Relaxed structures from a DFT study of 4H-SiC (P63mc) with N on 0.781% of the Si sites (3.8×10²⁰ cm⁻³); periodic array of neutral dopants, site beside 4 C (quasi-cubic), at the undoped r2SCAN lattice

They can include metastable forms, forms that only their symmetry keeps from distorting, and reference structures, such as a clean host or a free molecule. Many lattices were held, and may come from another functional.

A doped cell (128 C, 1 N and 127 Si atoms, net moment 1 μB), relaxed in r2SCAN on the undoped crystal's lattice:
256
Lattice="12.3113 0 0 -6.1556 10.6619 0 0 0 20.1545" pbc="T T T"
Si 6.173 -0.001 0.001
Si -1.488 2.618 0.016
Si 7.706 2.662 0.003
Si -3.075 5.333 0.001
Si -0.002 5.324 0
Si 3.086 5.346 0.001
Si 6.159 5.342 0.003
Si -1.546 7.998 0
Si 1.52 7.985 0.006
Si 4.587 8.011 0.026
Si -4.632 8.064 0.016
Si 3.076 10.629 0.026
N 5.903 10.516 0.115
C 6.075 10.615 1.695
C 3.072 0.002 1.873
C 1.538 2.66 1.873
C 4.616 2.665 1.884
C 7.691 2.662 1.889
C 10.764 2.66 1.888
C -0.007 5.325 1.887
C 3.07 5.326 1.89
C 6.151 5.33 1.889
C 9.227 5.327 1.887
C -1.548 7.993 1.887
C 1.523 7.987 1.894
C 4.591 7.979 1.902
C 7.686 7.992 1.888
C 3.05 10.648 1.902
C -0.008 10.658 1.89
Si -0.008 1.753 2.445
Si -4.642 9.778 2.445
Si 3.074 1.775 2.507
Si 6.15 1.773 2.519
Si 9.223 1.768 2.519
Si -1.544 4.438 2.516
Si 1.53 4.433 2.514
Si 4.611 4.439 2.519
Si 7.689 4.439 2.519
Si -3.084 7.106 2.516
Si -0.012 7.101 2.522
Si 3.057 7.095 2.529
Si 6.143 7.104 2.519
Si -1.551 9.77 2.514
Si 1.517 9.762 2.529
Si 4.581 9.753 2.506
C -0.006 1.75 4.365
C 3.076 1.776 4.402
C 6.15 1.773 4.414
C 9.225 1.771 4.411
C -1.544 4.436 4.41
C 1.531 4.435 4.409
C 4.611 4.44 4.414
C 7.689 4.439 4.413
C -3.086 7.106 4.41
C -0.009 7.102 4.416
C 3.066 7.102 4.42
C 6.147 7.104 4.411
C -4.643 9.782 4.365
C -1.549 9.77 4.409
C 1.528 9.766 4.42
C 4.609 9.769 4.402
Si 3.063 -0.001 5.017
Si 1.531 2.653 5.017
Si 4.612 2.662 5.035
Si 7.689 2.662 5.037
Si 10.77 2.654 5.018
Si -0.006 5.325 5.037
Si 3.07 5.324 5.039
Si 6.15 5.327 5.037
Si 9.228 5.328 5.035
Si -1.547 7.994 5.037
Si 1.529 7.991 5.043
Si 4.608 7.991 5.035
Si 7.683 8 5.018
Si -0.01 10.659 5.039
Si 3.069 10.657 5.035
Si 6.145 10.656 5.024
C 1.531 2.659 6.912
C 4.613 2.663 6.924
C 7.692 2.663 6.925
C 10.773 2.66 6.913
C -0.004 5.328 6.925
C 3.073 5.327 6.927
C 6.152 5.33 6.925
C 9.231 5.33 6.924
C -1.543 7.995 6.925
C 1.534 7.993 6.93
C 4.612 7.995 6.924
C 7.69 8 6.913
C -3.087 10.658 6.912
C -0.006 10.659 6.927
C 3.074 10.658 6.924
C 6.151 10.659 6.915
Si 1.533 0.885 7.55
Si 4.61 0.885 7.552
Si 7.691 0.886 7.557
Si 10.77 0.886 7.552
Si -0.003 3.55 7.552
Si 3.072 3.549 7.552
Si 6.153 3.552 7.557
Si 9.233 3.551 7.552
Si -1.542 6.218 7.557
Si 1.535 6.216 7.56
Si 4.613 6.217 7.557
Si 7.692 6.221 7.552
Si -3.083 8.884 7.552
Si -0.005 8.883 7.56
Si 3.074 8.883 7.558
Si 6.152 8.884 7.552
C 1.538 0.888 9.447
C 4.614 0.887 9.449
C 10.772 0.888 9.449
C -0.001 3.552 9.449
C 3.075 3.553 9.449
C 9.235 3.553 9.45
C 7.694 6.221 9.45
C -3.08 8.885 9.449
C 6.155 8.885 9.449
C 7.694 0.888 9.452
C 6.156 3.554 9.452
C -1.54 6.219 9.452
C 1.537 6.218 9.455
C 4.616 6.22 9.452
C -0.002 8.884 9.455
C 3.077 8.884 9.454
Si 0 0 10.075
Si 3.077 -0.001 10.075
Si 6.155 0 10.077
Si 9.234 0 10.078
Si -1.539 2.665 10.076
Si 1.538 2.665 10.075
Si 4.616 2.665 10.074
Si 7.695 2.665 10.077
Si -3.078 5.331 10.077
Si -0.002 5.329 10.078
Si 3.077 5.331 10.077
Si 6.156 5.332 10.077
Si -4.617 7.997 10.076
Si -1.541 7.996 10.078
Si 1.538 7.996 10.08
Si 4.617 7.997 10.078
C 0.003 0.002 11.966
C 3.08 0.001 11.965
C 6.159 0.001 11.966
C 9.237 0.001 11.968
C -1.538 2.665 11.967
C 1.54 2.667 11.965
C 4.619 2.667 11.964
C 7.698 2.666 11.967
C -3.077 5.332 11.97
C -0.001 5.33 11.968
C 3.08 5.334 11.966
C 6.158 5.333 11.967
C -4.616 7.998 11.967
C -1.54 7.996 11.968
C 1.54 7.997 11.97
C 4.619 7.999 11.968
Si 0.002 1.779 12.599
Si 3.081 1.779 12.596
Si 6.158 1.778 12.597
Si 9.237 1.777 12.602
Si -1.538 4.44 12.604
Si 1.541 4.446 12.596
Si 4.619 4.444 12.597
Si 7.696 4.443 12.6
Si -3.08 7.109 12.604
Si 0 7.108 12.6
Si 3.082 7.111 12.601
Si 6.157 7.111 12.602
Si -4.614 9.775 12.599
Si -1.535 9.774 12.596
Si 1.544 9.775 12.601
Si 4.621 9.776 12.602
C 0.007 1.782 14.495
C 3.084 1.781 14.489
C 6.161 1.779 14.492
C 9.24 1.777 14.5
C -1.537 4.438 14.506
C 4.621 4.446 14.492
C 7.697 4.444 14.496
C 1.544 4.451 14.489
C -3.081 7.111 14.506
C 0.002 7.109 14.495
C 3.086 7.116 14.499
C 6.159 7.113 14.5
C -4.609 9.777 14.495
C -1.529 9.774 14.489
C 1.55 9.777 14.499
C 4.628 9.78 14.501
Si 0.013 0.008 15.12
Si 3.09 0.002 15.113
Si 6.164 0.002 15.118
Si 9.247 0.003 15.132
Si -1.532 2.656 15.134
Si 1.547 2.675 15.113
Si 4.622 2.669 15.116
Si 7.699 2.666 15.119
Si -3.078 5.331 15.125
Si 0.004 5.332 15.12
Si 3.084 5.338 15.118
Si 6.159 5.334 15.119
Si -4.621 8.007 15.134
Si -1.536 7.999 15.12
Si 1.543 7.999 15.12
Si 4.626 8.006 15.132
C 0.033 0.019 17.01
C 3.1 0.002 16.99
C 6.171 0.002 17.006
C 9.259 0.002 17.031
C -1.528 2.646 17.038
C 1.551 2.683 16.99
C 4.627 2.671 17.004
C 7.703 2.666 17.008
C -3.078 5.331 17.016
C 0.002 5.331 17.008
C 3.087 5.344 17.006
C 6.16 5.338 17.008
C -4.628 8.016 17.038
C -1.538 7.998 17.008
C 1.541 7.997 17.008
C 4.631 8.017 17.031
Si 1.577 0.91 17.638
Si 4.632 0.893 17.635
Si 7.711 0.889 17.641
Si 9.243 3.546 17.643
Si 0.013 3.552 17.64
Si 3.089 3.564 17.635
Si 6.165 3.559 17.637
Si -1.536 6.221 17.638
Si 1.542 6.22 17.637
Si 4.625 6.233 17.641
Si 7.693 6.232 17.643
Si -3.073 8.898 17.64
Si 0.002 8.887 17.637
Si 3.075 8.883 17.65
Si 10.824 0.856 17.684
Si 6.153 8.946 17.684
C 4.658 0.896 19.528
C 7.722 0.888 19.534
C 1.716 0.991 19.458
C 0.014 3.548 19.532
C 9.261 3.523 19.536
C 3.105 3.586 19.528
C 6.174 3.565 19.531
C -1.539 6.22 19.531
C 1.536 6.215 19.532
C 4.63 6.244 19.534
C 7.681 6.259 19.536
C -3.076 8.901 19.532
C -0.005 8.884 19.532
C 3.051 8.87 19.543
C 10.885 0.735 19.642
C 6.079 9.059 19.642
Si 3.099 0.02 20.14
Si 1.567 2.673 20.14
Si 4.63 2.673 20.148

A doped cell (128 C, 1 N and 127 Si atoms, net moment 1 μB), relaxed in r2SCAN on the undoped crystal's lattice:
256
Lattice="12.3113 0 0 -6.1556 10.6619 0 0 0 20.1545" pbc="T T T"
Si 4.614 2.664 -0.001
Si -0.004 5.328 0.001
Si 9.23 5.329 0
Si -1.544 7.995 0.001
Si 1.535 7.994 -0.001
C 3.076 0.001 1.884
C 6.156 0.001 1.887
C 9.234 0 1.885
C 12.31 -0.001 1.883
C 1.538 2.663 1.884
C 4.617 2.666 1.889
C 7.694 2.664 1.887
C 10.771 2.663 1.885
C -0.001 5.33 1.889
C 3.079 5.331 1.887
C 6.154 5.331 1.887
C 9.232 5.33 1.89
C -1.541 7.996 1.889
C 1.539 7.996 1.888
C 4.616 7.997 1.885
C 7.692 7.997 1.885
Si 0 1.776 2.518
Si 3.078 1.777 2.518
Si 6.156 1.777 2.521
Si 9.233 1.776 2.52
Si -1.54 4.441 2.52
Si 1.54 4.442 2.518
Si 4.617 4.443 2.521
Si 7.693 4.441 2.522
Si -3.08 7.108 2.52
Si -0.001 7.108 2.52
Si 3.078 7.108 2.519
Si 6.155 7.108 2.52
Si -4.618 9.774 2.518
Si -1.539 9.774 2.518
Si 1.539 9.774 2.519
Si 4.617 9.774 2.518
C 0.003 1.779 4.414
C 3.082 1.779 4.414
C 6.159 1.778 4.418
C 9.236 1.777 4.417
C -1.538 4.442 4.416
C 1.543 4.446 4.415
C 4.619 4.445 4.418
C 7.694 4.442 4.421
C -3.077 7.109 4.416
C 0.002 7.109 4.415
C 3.081 7.111 4.416
C 6.157 7.109 4.417
C -4.613 9.775 4.414
C -1.533 9.775 4.415
C 1.543 9.775 4.416
C 4.62 9.775 4.415
Si 0.004 0.003 5.04
Si 3.084 0.002 5.037
Si 6.162 0.002 5.044
Si 9.238 0.001 5.042
Si -1.536 2.665 5.041
Si 1.544 2.67 5.037
Si 4.621 2.668 5.042
Si 7.697 2.664 5.047
Si -3.077 5.332 5.041
Si 0.003 5.332 5.039
Si 3.083 5.336 5.044
Si 6.155 5.334 5.047
Si -4.615 7.999 5.041
Si -1.537 7.998 5.039
Si 1.542 7.998 5.041
Si 4.62 7.999 5.042
C 0.01 0.006 6.929
C 3.091 0.004 6.924
C 6.169 0.003 6.937
C 9.243 0 6.932
C -1.533 2.666 6.931
C 1.549 2.675 6.924
C 4.626 2.671 6.931
C 7.701 2.662 6.941
C -3.075 5.333 6.93
C 0.004 5.333 6.928
C 3.087 5.341 6.937
C 6.156 5.338 6.941
C -4.614 8.001 6.931
C -1.535 7.999 6.928
C 1.543 7.999 6.931
C 4.622 8.005 6.932
Si 1.555 0.898 7.551
Si 4.629 0.893 7.561
Si 7.714 0.883 7.581
Si 10.781 0.888 7.566
Si 0.007 3.556 7.559
Si 3.088 3.562 7.561
Si 6.164 3.559 7.57
Si 9.24 3.555 7.564
Si -1.535 6.221 7.559
Si 1.542 6.222 7.562
Si 4.622 6.239 7.581
Si 7.699 6.225 7.564
Si -3.073 8.89 7.559
Si 0.004 8.887 7.562
Si 3.083 8.888 7.563
Si 6.16 8.893 7.566
C 1.57 0.906 9.433
C 4.64 0.896 9.455
C 7.732 0.874 9.498
C 10.79 0.885 9.462
C 0.009 3.555 9.453
C 3.096 3.57 9.455
C 6.172 3.563 9.467
C 9.244 3.555 9.457
C -1.536 6.221 9.454
C 1.541 6.221 9.456
C 7.701 6.228 9.457
C 4.623 6.259 9.498
C -3.073 8.892 9.453
C 0.002 8.886 9.456
C 3.075 8.883 9.457
C 6.162 8.901 9.462
Si 0.032 0.019 10.08
Si 3.096 0.011 10.075
Si -1.529 2.663 10.079
Si 1.557 2.676 10.075
Si 4.631 2.674 10.081
Si 7.713 2.662 10.09
Si -3.074 5.333 10.078
Si 0.001 5.33 10.078
Si 3.084 5.346 10.087
Si 6.162 5.349 10.09
Si -4.614 8.006 10.079
Si -1.539 7.998 10.078
Si 1.534 7.994 10.082
Si 4.616 8.06 10.125
Si 3.133 10.629 10.125
Si 0.016 10.66 10.087
C 0.178 0.103 11.901
C 3.117 0.009 11.961
C 7.725 2.635 11.977
C -1.528 2.657 11.965
C 1.566 2.695 11.961
C 4.636 2.677 11.969
C -3.079 5.33 11.967
C -0.006 5.325 11.967
C 3.085 5.352 11.971
C 6.144 5.373 11.977
C -4.618 8.01 11.965
C -1.547 7.994 11.967
C 1.511 7.98 11.97
C 0.021 10.658 11.971
C 4.534 8.164 12.073
C 3.182 10.506 12.073
Si 9.289 1.725 12.621
Si 0.024 1.789 12.58
Si 3.092 1.785 12.592
Si 6.168 1.772 12.601
Si -1.543 4.433 12.598
Si 7.698 4.445 12.602
Si 1.544 4.454 12.597
Si 4.618 4.456 12.601
Si -3.088 7.109 12.598
Si -0.021 7.096 12.6
Si 3.043 7.119 12.619
Si 6.138 7.182 12.621
Si 1.531 9.737 12.619
Si -4.594 9.788 12.58
Si -1.526 9.772 12.597
N 4.34 9.614 12.707
C 4.525 9.721 14.29
C -0.007 1.779 14.471
C 3.075 1.775 14.487
C 6.152 1.771 14.494
C 9.232 1.767 14.501
C -1.548 4.435 14.492
C 1.528 4.435 14.491
C 4.61 4.442 14.494
C 7.689 4.439 14.493
C -3.089 7.104 14.492
C -0.018 7.098 14.495
C 3.044 7.086 14.501
C 6.146 7.111 14.501
C -4.619 9.766 14.471
C -1.551 9.768 14.491
C 1.503 9.755 14.501
Si 6.122 10.642 15.001
Si 1.531 2.657 15.108
Si 4.612 2.663 15.114
Si 7.69 2.661 15.114
Si 10.771 2.658 15.115
Si -0.01 5.322 15.117
Si 3.063 5.317 15.12
Si 6.15 5.329 15.114
Si 9.227 5.327 15.116
Si -1.552 7.992 15.117
Si 1.515 7.983 15.128
Si 4.583 7.977 15.082
Si 7.687 7.998 15.115
Si 3.044 10.642 15.082
Si -3.09 10.659 15.108
Si -0.02 10.656 15.12
C 6.122 10.642 16.936
C 1.53 2.659 16.996
C 4.611 2.662 17.002
C 7.69 2.662 17.001
C 10.767 2.661 17.001
C -0.008 5.325 17.005
C 3.069 5.324 17.006
C 6.15 5.329 17.001
C 9.228 5.328 17.004
C -1.548 7.993 17.005
C 1.525 7.989 17.011
C 4.602 8.002 16.977
C 7.688 7.994 17.001
C 3.075 10.647 16.977
C -3.088 10.657 16.996
C -0.011 10.658 17.006
Si 1.517 0.876 17.603
Si 4.606 0.886 17.634
Si 7.689 0.883 17.624
Si 10.764 0.879 17.612
Si -0.006 3.548 17.633
Si 3.071 3.546 17.634
Si 6.15 3.551 17.633
Si 9.229 3.55 17.633
Si -1.545 6.216 17.637
Si 1.53 6.212 17.639
Si 4.609 6.218 17.624
Si 7.689 6.218 17.633
Si -3.086 8.883 17.633
Si -0.011 8.881 17.639
Si 3.067 8.879 17.627
Si 6.143 8.883 17.612
C 1.526 0.881 19.51
C 4.611 0.887 19.528
C 7.693 0.885 19.522
C 10.768 0.883 19.515
C 3.074 3.55 19.528
C -0.004 3.551 19.528
C 6.153 3.552 19.528
C 9.231 3.552 19.528
C -1.543 6.217 19.531
C 1.534 6.216 19.532
C 4.613 6.22 19.522
C 7.691 6.218 19.528
C -3.082 8.883 19.528
C -0.005 8.883 19.532
C 3.073 8.882 19.524
C 6.149 8.884 19.515
Si 1.534 2.659 20.147
Si 10.769 2.661 20.149
Si 4.613 7.996 20.148
Si 7.689 7.996 20.149
Si -3.086 10.66 20.147
Si 3.076 10.659 20.148
Si 6.149 10.658 20.145
Si 7.693 2.663 20.151
Si 3.075 5.329 20.151
Si 6.153 5.33 20.151
Si -0.003 10.661 20.151

A doped cell (128 C, 1 N and 127 Si atoms, net moment 0.8 μB), relaxed in r2SCAN on the undoped crystal's lattice:
256
Lattice="12.3113 0 0 -6.1556 10.6619 0 0 0 20.1545" pbc="T T T"
N 0 0 0.039
Si -1.514 2.649 0.01
Si 1.514 2.649 0.01
Si 4.613 2.663 0
Si 7.698 2.663 0
Si -3.076 5.332 0.001
Si 0 5.334 0.002
Si 3.076 5.332 0.001
Si 6.156 5.335 0
Si -4.618 8.026 0.01
Si -1.537 7.995 0.002
Si 1.537 7.995 0.002
Si 4.618 8.026 0.01
Si -3.104 10.648 0.01
Si 3.104 10.648 0.01
Si 0 10.66 0.001
C 0 0 1.734
C 3.083 0 1.889
C 6.156 0 1.888
C 9.228 0 1.889
C -1.541 2.67 1.889
C 1.541 2.67 1.889
C 4.617 2.666 1.888
C 7.694 2.666 1.888
C -3.078 5.331 1.888
C 0 5.332 1.89
C 3.078 5.331 1.888
C 6.156 5.331 1.888
C -4.614 7.992 1.889
C -1.538 7.996 1.89
C 1.538 7.996 1.89
C 4.614 7.992 1.889
Si 0 1.774 2.47
Si 3.079 1.778 2.516
Si 6.156 1.777 2.519
Si 9.232 1.778 2.516
Si -1.539 4.445 2.519
Si 1.539 4.445 2.519
Si 4.617 4.442 2.519
Si 7.695 4.442 2.519
Si -3.076 7.107 2.519
Si 0 7.108 2.521
Si 3.076 7.107 2.519
Si 6.156 7.107 2.516
Si -4.62 9.775 2.47
Si -1.537 9.772 2.519
Si 1.537 9.772 2.519
Si 4.62 9.775 2.47
C 0 1.764 4.381
C 3.079 1.778 4.409
C 6.156 1.777 4.414
C 9.232 1.778 4.409
C -1.538 4.443 4.413
C 1.538 4.443 4.413
C 4.617 4.443 4.414
C 7.695 4.443 4.414
C -3.077 7.108 4.413
C 0 7.108 4.415
C 3.077 7.108 4.413
C 6.156 7.106 4.409
C -4.628 9.78 4.381
C -1.539 9.773 4.413
C 1.539 9.773 4.413
C 4.628 9.78 4.381
Si 0 0 5.023
Si 3.073 0 5.025
Si 6.156 0 5.038
Si 9.238 0 5.025
Si -1.537 2.662 5.025
Si 1.537 2.662 5.025
Si 4.617 2.666 5.037
Si 7.694 2.666 5.037
Si -3.078 5.331 5.038
Si 0 5.331 5.038
Si 3.078 5.331 5.038
Si 6.156 5.331 5.037
Si -4.619 8 5.025
Si -1.539 7.996 5.038
Si 1.539 7.996 5.038
Si 4.619 8 5.025
C 0 0 6.916
C 6.156 -0.001 6.926
C -1.536 2.664 6.918
C 1.536 2.664 6.918
C 4.616 2.665 6.925
C 7.695 2.665 6.925
C -3.077 5.331 6.926
C 0 5.331 6.927
C 3.077 5.331 6.926
C 6.156 5.332 6.925
C -4.617 8 6.918
C -1.539 7.996 6.927
C 1.539 7.996 6.927
C 4.617 8 6.918
C -3.081 10.66 6.918
C 3.081 10.66 6.918
Si 1.538 0.888 7.552
Si 4.615 0.887 7.554
Si 7.696 0.887 7.554
Si 10.774 0.888 7.552
Si 0 3.553 7.555
Si 3.076 3.553 7.554
Si 6.156 3.554 7.557
Si 9.235 3.553 7.554
Si -1.539 6.22 7.558
Si 1.539 6.22 7.558
Si 4.617 6.221 7.554
Si 7.695 6.221 7.554
Si -3.079 8.885 7.555
Si 0 8.885 7.558
Si 3.079 8.885 7.555
Si 6.156 8.886 7.552
C 1.539 0.888 9.449
C 10.773 0.888 9.449
C 6.156 8.885 9.449
C 4.616 0.888 9.451
C 7.695 0.888 9.451
C 0 3.554 9.451
C 3.077 3.554 9.451
C 6.156 3.554 9.452
C 9.234 3.554 9.451
C -1.539 6.22 9.454
C 1.539 6.22 9.454
C 4.616 6.22 9.451
C 7.695 6.22 9.451
C -3.078 8.885 9.451
C 0 8.885 9.454
C 3.078 8.885 9.451
Si 0 0 10.075
Si 3.077 0 10.076
Si 6.156 0 10.077
Si 9.234 0 10.076
Si -1.539 2.665 10.076
Si 1.539 2.665 10.076
Si 4.616 2.665 10.076
Si 7.695 2.665 10.076
Si -3.078 5.331 10.077
Si 0 5.33 10.078
Si 3.078 5.331 10.077
Si 6.156 5.332 10.076
Si -4.617 7.997 10.076
Si -1.54 7.997 10.078
Si 1.54 7.997 10.078
Si 4.617 7.997 10.076
C 0 0 11.965
C 3.077 0 11.966
C 6.156 0 11.967
C 9.234 0 11.966
C -1.539 2.665 11.966
C 1.539 2.665 11.966
C 4.616 2.665 11.966
C 7.695 2.665 11.966
C -3.078 5.331 11.967
C 0 5.33 11.969
C 3.078 5.331 11.967
C 6.156 5.332 11.966
C -4.617 7.997 11.966
C -1.54 7.997 11.969
C 1.54 7.997 11.969
C 4.617 7.997 11.966
Si 0 1.777 12.598
Si 3.077 1.777 12.6
Si 6.156 1.777 12.598
Si 9.234 1.777 12.6
Si -1.539 4.441 12.601
Si 1.539 4.441 12.601
Si 4.617 4.442 12.598
Si 7.694 4.442 12.598
Si -3.079 7.108 12.601
Si 0 7.108 12.6
Si 3.079 7.108 12.601
Si 6.156 7.109 12.6
Si -4.617 9.773 12.598
Si -1.54 9.774 12.601
Si 1.54 9.774 12.601
Si 4.617 9.773 12.598
C 0 1.776 14.494
C 3.077 1.776 14.496
C 6.156 1.777 14.493
C 9.235 1.776 14.496
C -1.54 4.44 14.498
C 1.54 4.44 14.498
C 4.617 4.442 14.493
C 7.694 4.442 14.493
C -3.081 7.109 14.498
C 0 7.108 14.495
C 3.081 7.109 14.498
C 6.156 7.109 14.496
C -4.617 9.774 14.494
C -1.541 9.775 14.498
C 1.541 9.775 14.498
C 4.617 9.774 14.494
Si 0 0 15.112
Si 3.073 0.001 15.126
Si 6.156 0.001 15.121
Si 9.238 0.001 15.126
Si -1.537 2.661 15.126
Si 1.537 2.661 15.126
Si 4.617 2.665 15.118
Si 7.695 2.665 15.118
Si 0 5.33 15.12
Si 3.079 5.33 15.121
Si 6.156 5.331 15.118
Si 9.232 5.33 15.121
Si -4.62 8 15.126
Si -1.54 7.997 15.12
Si 1.54 7.997 15.12
Si 4.62 8 15.126
C 0 0 17
C 3.068 0.001 17.02
C 6.156 0.002 17.01
C 9.243 0.001 17.02
C 1.535 2.656 17.02
C 4.616 2.665 17.006
C 7.695 2.665 17.006
C 10.776 2.656 17.02
C 0 5.33 17.008
C 3.079 5.33 17.01
C 6.156 5.332 17.006
C 9.232 5.33 17.01
C -1.539 7.997 17.008
C 1.539 7.997 17.008
C 4.623 8.004 17.02
C 7.689 8.004 17.02
Si 4.611 0.889 17.64
Si 7.7 0.889 17.64
Si 3.075 3.549 17.64
Si 9.236 3.549 17.64
Si 0 3.554 17.642
Si 6.156 3.554 17.637
Si -1.539 6.219 17.638
Si 1.539 6.219 17.638
Si 4.62 6.224 17.64
Si 7.691 6.224 17.64
Si -3.078 8.885 17.642
Si 0 8.885 17.638
Si 3.078 8.885 17.642
Si 1.515 0.875 17.662
Si 10.796 0.875 17.662
Si 6.156 8.913 17.662
C 4.6 0.887 19.533
C 7.711 0.887 19.533
C 3.068 3.54 19.533
C 9.243 3.54 19.533
C 0 3.56 19.535
C 6.156 3.554 19.532
C -1.538 6.22 19.532
C 1.538 6.22 19.532
C 4.624 6.235 19.533
C 7.688 6.235 19.533
C -3.072 8.882 19.535
C 0 8.884 19.532
C 3.072 8.882 19.535
C 1.462 0.844 19.576
C 10.849 0.844 19.576
C 6.156 8.974 19.576
